Simulation summary

DD-PBE0 on HSE06 geometries predicts that a substitutional Se dopant next to a substitutional Bi dopant (Se_Si–Bi_Si) in diamond cubic Si (charge 0, spin 1/2, about C3v symmetry, nucleus: Bi with 3 Si at 2.62 to 2.63 Å and 1 Se at 3.16 Å, part of the defect, 3.86 Å from the atom with the most spin) (remark: probably depends on the cell's size) has a site spin magnetisation (Voronoi-cell integration) of 0.008 electrons.